crystal, case, method, remark, result
the aqueous cleavage of the Y-O bond of Y(OH)2(H2O)-OY(OH)2(H2O) (a cluster model of Y2O3) by HF, "3 further explicit waters, etchant at 1 mol/L, a path on which the metal first binds the new group", LC-ωPBE-D3(BJ)/SMD//B3LYP-D4, "this method missed its lab check; includes the metal's uptake of water; the metal may hold too few waters; forms with a further bridge, which can be much lower, were left out", "Gibbs energy of the reactant complex relative to the separated reactants (25 °C) -95.0 kJ/mol; Gibbs energy of the first transition state relative to the separated reactants (Y-F forms, 25 °C) -77.2 kJ/mol; Gibbs energy of the intermediate relative to the separated reactants (with the bond whole and a new group other than water on the metal, 25 °C) -113.3 kJ/mol; Gibbs energy of the second transition state relative to the separated reactants (Y-O breaks, 25 °C) -80.5 kJ/mol; Gibbs energy of the product complex relative to the separated reactants (25 °C) -90.3 kJ/mol"
aqueous-phase B–O bond scission by OH⁻ in the borosilicate glass model cluster [B(OH)₃-OSiH₃]⁻, "with 3 extra water molecules treated explicitly, 1 mol L⁻¹ etchant, via a dissociative pathway", PBE0-D3(BJ)/SMD//B3LYP-D4, this method missed its lab check; continuum solvation is poor at so high a charge, "Gibbs energy of the reactant complex relative to the separated reactants (25 °C) 33.9 kJ/mol; Gibbs energy of the first transition state relative to the separated reactants (B-O breaks, 25 °C) 55.7 kJ/mol; Gibbs energy of the intermediate relative to the separated reactants (with the bond broken and nothing in its place, 25 °C) 18.8 kJ/mol; Gibbs energy of the second transition state relative to the separated reactants (B-O forms, 25 °C) 54.5 kJ/mol; Gibbs energy of the product complex relative to the separated reactants (25 °C) 6.6 kJ/mol"
"Si(NHSiH₃)(OSiH₃)(OH)-NHSiH₃ + OH⁻ reaction in water (Si–N cleavage, silicon oxynitride cluster model)", "microsolvated by 3 extra waters, 1 mol/L etchant, associative route", ωB97M-V/SMD//B3LYP-D4, this method missed its lab check, "Gibbs energy of the reactant complex relative to the separated reactants (25 °C) -0.5 kJ/mol; Gibbs energy of the first transition state relative to the separated reactants (Si-O forms, 25 °C) 39.2 kJ/mol; Gibbs energy of the first intermediate relative to the separated reactants (adduct, 25 °C) 0.5 kJ/mol; Gibbs energy of the second transition state relative to the separated reactants (H transfer, 25 °C) 37.6 kJ/mol; Gibbs energy of the second intermediate relative to the separated reactants (adduct, 25 °C) 28.9 kJ/mol; Gibbs energy of the product complex relative to the separated reactants (25 °C) -40.2 kJ/mol"
oxidation of the Si–Sn bond in the SiGeSn cluster model SiH₂(OH)-SnH₃ by H₂O₂ in aqueous solution, "3 additional explicit water molecules, 1 M etchant, stepwise oxidation", DLPNO-CCSD(T)/CBS//B3LYP-D4 plus ωB97M-V/SMD solvation, this method missed its lab check, "Gibbs energy of the reactant complex relative to the separated reactants (25 °C) 27.5 kJ/mol; Gibbs energy of the first transition state relative to the separated reactants (Si-O forms, Si-Sn breaks and H transfer, 25 °C) 70.2 kJ/mol; Gibbs energy of the intermediate relative to the separated reactants (with the bond broken and a new group on the center, 25 °C) 63.0 kJ/mol; Gibbs energy of the second transition state relative to the separated reactants (Sn-O forms, O-O breaks and H transfer, 25 °C) 88.0 kJ/mol; Gibbs energy of the product complex relative to the separated reactants (25 °C) -449.7 kJ/mol"
Si–O bond cleavage in Si(OH)₃-OGe(OH)₃ (a cluster model of SiGe oxide) by H₃PO₄ in aqueous solution, "microsolvated by 3 extra waters, 1 mol/L etchant, associative route", ωB97M-V/C-PCM//B3LYP-D4, this method missed its lab check, "Gibbs energy of the reactant complex relative to the separated reactants (25 °C) 26.0 kJ/mol; Gibbs energy of the first transition state relative to the separated reactants (Si-O forms, 25 °C) 67.7 kJ/mol; Gibbs energy of the intermediate relative to the separated reactants (adduct, 25 °C) 45.3 kJ/mol; Gibbs energy of the second transition state relative to the separated reactants (Si-O breaks and H transfer, 25 °C) 55.6 kJ/mol; Gibbs energy of the product complex relative to the separated reactants (25 °C) 20.3 kJ/mol"
"aqueous etch step in which water, assisted by HF, cleaves the Si-Si bond of the Si cluster model Si(SiH₃)F₂-SiH₃", "microsolvated by 3 extra waters, 1 mol/L etchant, associative route", DLPNO-CCSD(T)/CBS//B3LYP-D4 plus ωB97M-V/SMD solvation, this method missed its lab check, "Gibbs energy of the reactant complex relative to the separated reactants (25 °C) 35.0 kJ/mol; Gibbs energy of the first transition state relative to the separated reactants (Si-O forms and H transfer, 25 °C) 70.6 kJ/mol; Gibbs energy of the first intermediate relative to the separated reactants (adduct, 25 °C) 55.8 kJ/mol; Gibbs energy of the second transition state relative to the separated reactants (Si-Si breaks, 25 °C) 111.1 kJ/mol; Gibbs energy of the second intermediate relative to the separated reactants (with the bond broken and a new group on the center, 25 °C) 91.4 kJ/mol; Gibbs energy of the third transition state relative to the separated reactants (4 H transfers, 25 °C) 97.3 kJ/mol"
cleavage of the Si–O bond by aqueous OH⁻ in the Si(OH)₃-OSiH₃ cluster model of SiO₂, "no further explicit waters, etchant at 1 mol/L, associative path", r2SCAN-D4/SMD//B3LYP-D4, "this method missed its lab check; with so few waters the separated reactants lie too high, so the etchant seems too reactive", "Gibbs energy of the reactant complex relative to the separated reactants (25 °C) -59.7 kJ/mol; Gibbs energy of the first transition state relative to the separated reactants (Si-O forms, 25 °C) -4.0 kJ/mol; Gibbs energy of the intermediate relative to the separated reactants (adduct, 25 °C) -49.6 kJ/mol; Gibbs energy of the second transition state relative to the separated reactants (Si-O breaks, 25 °C) -29.5 kJ/mol; Gibbs energy of the product complex relative to the separated reactants (25 °C) -62.4 kJ/mol"
aqueous-phase Si-N cleavage by HF + H₃PO₄ in Si(NH₂)₃-NHSiH₃ (SiN cluster model), "with 3 extra water molecules treated explicitly, 1 mol L⁻¹ preassembled etchant, via an associative pathway", ωB97M-V/SMD//B3LYP-D4, this method missed its lab check, "Gibbs energy of the reactant complex relative to the separated reactants (25 °C) -12.0 kJ/mol; Gibbs energy of the first intermediate relative to the separated reactants (adduct, 25 °C) -81.9 kJ/mol; Gibbs energy of the second intermediate relative to the separated reactants (adduct, 25 °C) -70.8 kJ/mol; Gibbs energy of the third transition state relative to the separated reactants (Si-O forms, 25 °C) -50.8 kJ/mol; Gibbs energy of the third intermediate relative to the separated reactants (adduct, 25 °C) -90.3 kJ/mol; Gibbs energy of the fourth intermediate relative to the separated reactants (adduct, 25 °C) -129.1 kJ/mol"
oxidation of the In–As bond in the InAs cluster model In(OH)₂(H₂O)-AsH₂ by H₂O₂ in aqueous solution, "3 additional explicit water molecules, 1 M etchant, stepwise oxidation", ωB97M-V/C-PCM//B3LYP-D4, this method missed its lab check; includes the metal's uptake of water; the metal may hold too few waters, "Gibbs energy of the reactant complex relative to the separated reactants (25 °C) -20.1 kJ/mol; Gibbs energy of the first intermediate relative to the separated reactants (with the bond whole and no new group other than water on the metal after the oxidant has split, 25 °C) -225.7 kJ/mol; Gibbs energy of the second transition state relative to the separated reactants (2 H transfers, 25 °C) -216.8 kJ/mol; Gibbs energy of the second intermediate relative to the separated reactants (with the bond whole and no new group other than water on the metal after the oxidant has split, 25 °C) -256.8 kJ/mol; Gibbs energy of the third transition state relative to the separated reactants (In-As breaks, 25 °C) -234.9 kJ/mol; Gibbs energy of the product complex relative to the separated reactants (25 °C) -288.2 kJ/mol"
aqueous-phase hydrolysis of the Si-Sn linkage by water in the SiF₃-SnH₃ cluster representing SiGeSn, "associative route in pure H₂O, 3 explicit waters in addition to the reactants", ωB97M-V/SMD//B3LYP-D4, this method missed its lab check, "Gibbs energy of the reactant complex relative to the separated reactants (25 °C) 22.1 kJ/mol; Gibbs energy of the first transition state relative to the separated reactants (Si-O forms, 25 °C) 28.6 kJ/mol; Gibbs energy of the first intermediate relative to the separated reactants (adduct, 25 °C) 19.8 kJ/mol; Gibbs energy of the second intermediate relative to the separated reactants (adduct, 25 °C) 18.6 kJ/mol; Gibbs energy of the third transition state relative to the separated reactants (Si-Sn breaks, 25 °C) 55.2 kJ/mol; Gibbs energy of the third intermediate relative to the separated reactants (with the bond broken and a new group on the center, 25 °C) 33.8 kJ/mol"
cleavage of the Si–O bond by aqueous HF₂⁻ in the Si(OH)₃-OSi(OH)₃ cluster model of SiO₂, "microsolvated by 2 extra waters, 1 mol/L etchant, associative route", ωB97M-V/C-PCM//B3LYP-D4, this method missed its lab check, "Gibbs energy of the reactant complex relative to the separated reactants (25 °C) -11.9 kJ/mol; Gibbs energy of the first transition state relative to the separated reactants (Si-F forms, 25 °C) 33.4 kJ/mol; Gibbs energy of the intermediate relative to the separated reactants (adduct, 25 °C) 15.0 kJ/mol; Gibbs energy of the second transition state relative to the separated reactants (Si-O breaks and H transfer, 25 °C) 24.3 kJ/mol; Gibbs energy of the product complex relative to the separated reactants (25 °C) -5.0 kJ/mol"
aqueous-phase reaction of SiH₃–OSiH₃ (HSQ cluster model) with HF plus H₃O⁺ that breaks the Si–O bond, "with 3 extra water molecules treated explicitly, 1 mol L⁻¹ preassembled etchant, via an associative pathway", ωB97M-V/SMD//B3LYP-D4, this method missed its lab check, "Gibbs energy of the reactant complex relative to the separated reactants (25 °C) 35.5 kJ/mol; Gibbs energy of the first intermediate relative to the separated reactants (adduct, 25 °C) 55.2 kJ/mol; Gibbs energy of the second intermediate relative to the separated reactants (adduct, 25 °C) 24.6 kJ/mol; Gibbs energy of the product complex relative to the separated reactants (25 °C) 16.8 kJ/mol"
aqueous oxidation of the Si-H bond of Si(AsH2)(SiH3)(OH)-H (a cluster model of silicon with arsenic) by peracetic acid, "concerted oxidation with 3 additional explicit waters, etchant concentration 1 mol L⁻¹", r2SCAN-D4/SMD//B3LYP-D4, this method missed its lab check, "Gibbs energy of the reactant complex relative to the separated reactants (25 °C) 14.0 kJ/mol; Gibbs energy of the transition state relative to the separated reactants (Si-O forms, H-O forms, Si-H breaks, O-O breaks and H transfer, 25 °C) 61.1 kJ/mol; Gibbs energy of the product complex relative to the separated reactants (25 °C) -423.6 kJ/mol"
"aqueous oxidation of the Si-H bond of Si-H at a corner of a ten-atom cage cut from silicon and capped with H, as on a (111) face (a cluster model of silicon) by H2O2", "3 additional explicit water molecules, 1 M etchant, stepwise oxidation", r2SCAN-D4/SMD//B3LYP-D4, this method missed its lab check, "Gibbs energy of the reactant complex relative to the separated reactants (25 °C) 28.2 kJ/mol; Gibbs energy of the intermediate relative to the separated reactants (adduct, 25 °C) 90.0 kJ/mol; Gibbs energy of the second transition state relative to the separated reactants (H-O forms, Si-H breaks and O-O breaks, 25 °C) 102.8 kJ/mol; Gibbs energy of the product complex relative to the separated reactants (25 °C) -379.8 kJ/mol"
Si-Si bond cleavage in Si(SiH₃)₃-SiH₃ (a cluster model of silicon) by HF₂⁻ in aqueous solution, "microsolvated by 3 extra waters, 1 mol/L etchant, associative route", LC-ωPBE-D3(BJ)/SMD//B3LYP-D4, this method missed its lab check, "Gibbs energy of the reactant complex relative to the separated reactants (25 °C) 31.6 kJ/mol; Gibbs energy of the first transition state relative to the separated reactants (Si-F forms and 2 H transfers, 25 °C) 84.2 kJ/mol; Gibbs energy of the intermediate relative to the separated reactants (adduct, 25 °C) 82.1 kJ/mol; Gibbs energy of the second transition state relative to the separated reactants (Si-Si breaks and H transfer, 25 °C) 151.5 kJ/mol; Gibbs energy of the product complex relative to the separated reactants (25 °C) -9.3 kJ/mol"
aqueous cleavage of the Si-O bond of Si(OSi(OH)3)2(OH)-OSi(OH)3 (a cluster model of SiO2) by water, "associative route in pure H₂O, 3 explicit waters in addition to the reactants", r2SCAN-D4/SMD//B3LYP-D4, this method missed its lab check, "Gibbs energy of the reactant complex relative to the separated reactants (25 °C) -9.4 kJ/mol; Gibbs energy of the intermediate relative to the separated reactants (adduct, 25 °C) 63.4 kJ/mol; Gibbs energy of the second transition state relative to the separated reactants (Si-O breaks and H transfer, 25 °C) 69.0 kJ/mol; Gibbs energy of the product complex relative to the separated reactants (25 °C) 11.8 kJ/mol"